Computed values

PtRu₂Zr₃ [P4/mmm] was studied in r²SCAN (remark: doubtful), where its density of states N(E) averaged over approximately EF ± 0.2 eV equals 0.603 states/eV per atom. CuNi₃Pd₂ [P3̄m1] (under 3 GPa pressure) was studied in LDA, where its density of states N(E) averaged over approximately EF ± 0.2 eV equals 1.525 states/eV per atom, its spin polarization P close to the Fermi level equals -69.87 % and its largest single-site spin moment (m_max) equals 0.792 μB. AlRu₅W₂ [Amm2] was studied in r²SCAN, where its density of states N(E) averaged over approximately EF ± 0.2 eV equals 0.750 states/eV per atom, its Hill-averaged shear modulus GH equals 99.16 GPa, its Young's modulus E in the Hill approximation equals 267.9 GPa, its polycrystalline Poisson's ratio ν (Hill average) equals 0.351, its polycrystalline longitudinal sound velocity equals 5.713 km/s and its transverse sound velocity vt of the polycrystalline aggregate equals 2.739 km/s. Cu₆GeSc₂ [C2/m] (+1.5% axial strain in the [100] direction) was studied in GGA-PBEsol, where its density of states N(E) averaged over approximately EF ± 0.2 eV equals 0.551 states/eV per atom and its applied uniaxial stress (σ > 0 for tension) equals 2.300 GPa. CdPtPd2 [P4/mmm] was studied in MS-PBEl, where its density of states N(E) averaged over approximately EF ± 0.2 eV equals 0.933 states/eV per atom and its mean magnitude of the group velocity on the Fermi surface equals 3.949 10⁵ m/s. LaNbP₂ [R3̄m] (constrained to the LaHfP₂ lattice) was studied in r2SCAN-L, where its density of states N(E) averaged over approximately EF ± 0.2 eV equals 0.460 states/eV per atom and its mean magnitude of the group velocity on the Fermi surface equals 3.468 10⁵ m/s. Within rev-vdW-DF2, CoNiCl6 [P-31m] (+3% uniaxial strain along [0001], other dimensions held) (remark: doubtful: the average over energy may be far from the value at the Fermi level itself, and can even change the other way) is found to have a density of states N(E) averaged over approximately EF ± 0.2 eV of 0.503 states/eV per atom. CoNi3Al4 [P4/mmm] was studied in GGA-PBEsol, where its density of states N(E) averaged over approximately EF ± 0.2 eV equals 0.503 states/eV per atom, its spin polarization P close to the Fermi level equals -9.33 % and its largest single-site spin moment (m_max) equals 0.486 μB. Within r2SCAN+SOC, ordered Ta₀.₅Nb₀.₅Pd₃ [P6̄m2] (biaxially strained by +1% in the (112̄0) plane) is found to have a density of states N(E) averaged over approximately EF ± 0.2 eV of 0.486 states/eV per atom. Within SCAN+rVV10, Ag₂BaCa₂Ga₂ [R3̄m] (constrained to the BaCa₂Zn₂Ga₂ lattice) is found to have a density of states N(E) averaged over approximately EF ± 0.2 eV of 0.821 states/eV per atom. Within GAM, Mn5Te4 [I4/m] (no spin) is found to have a density of states N(E) averaged over approximately EF ± 0.2 eV of 1.673 states/eV per atom. HfRhCoGa [F-43m] (+2.4% shear strain between [110] and [001]) was studied in GGA-PBEsol, where its density of states N(E) averaged over approximately EF ± 0.2 eV equals 0.517 states/eV per atom, its mean magnitude of the group velocity on the Fermi surface equals 3.520 10⁵ m/s, its spin polarization P close to the Fermi level equals 28.37 %, its largest single-site spin moment (m_max) equals 0.709 μB, its E_strained − E_unstrained equals 2.236 meV/atom and its shearing stress equals 2.095 GPa.